DFT results

orthorhombic AlInB2Sb4 (space group #25) by PET-MAD-S 1.6 (machine-learned potential) -> bulk modulus B 66 GPa
tetragonal Ta-Rh-Al compound TaRh2Al (space group #123) by HISS -> near-Fermi-level density of states (DOS, window half-width ≈ 0.2 eV) 0.365 states/eV per atom, average vF 7.873 10⁵ m/s
orthorhombic In2Ba2O5, +2% biaxial strain in the (001) plane by PBEsol (remark: without LO-TO splitting) -> highest-frequency Γ mode without LO–TO splitting 612 cm⁻¹
CaAgCuSi2 (space group I-4m2), at 6 GPa by HSE06 (remark: without LO-TO splitting) -> highest-frequency Γ mode without LO–TO splitting 485 cm⁻¹
A15 AuV3 (space group #223), -2.4% biaxial strain in the (001) plane by r2SCAN -> total energy per atom referenced to zero strain 23.12 meV atom⁻¹, average in-plane stress (tensile positive) -11.36 GPa
rhombohedral CaRhCl6 (calcium rhodium chloride) (space group #166) by MS0 -> near-Fermi-level density of states (DOS, window half-width ≈ 0.2 eV) 1.472 states/eV per atom
NaZnP (space group P-6m2) by PBEsol (remark: without LO-TO splitting) -> highest-frequency Γ mode without LO–TO splitting 350 cm⁻¹
trigonal Ir-Ag-Cu-Al compound IrAg2CuAl4 (space group #156) by LDA -> cell volume per atom 15.2 Å^3/atom
GaAl2Sb3 (space group P3m1), at 8 GPa by HSE06 -> calculated smallest direct gap 1.717 eV
Ba2CdO3 (space group Immm) by SCAN (remark: doubtful: it includes the strain energy of another functional's geometry) -> enthalpy of formation -2.24 eV/atom
tetragonal Ta2SrBaN2O4 (space group #107) by PBEsol -> enthalpy of formation -2.44 eV/atom
MgHg3ZnTe5 (space group R3m), +2.4% uniaxial strain along [11-20] by HSE06 -> calculated bandgap 0.46 eV
Be4IrIn (space group F-43m) by PBEsol -> lowest zone-center optical phonon frequency (negative if imaginary) 167.3 cm⁻¹
monoclinic SnPdSeS2 (space group #12) by rVV10 -> lowest zone-center optical phonon frequency (negative if imaginary) 29.57 cm⁻¹
tetragonal MgCdZn2Se4 (magnesium cadmium zinc selenide) (space group #121) by MACE-MPA-0+D3(BJ) (machine-learned potential) -> cell volume per atom 25.0 Å^3/atom
orthorhombic Ti-Mg compound Ti3Mg5 (space group #47) by MACE-MPA-0 (machine-learned potential) -> bulk modulus B 59 GPa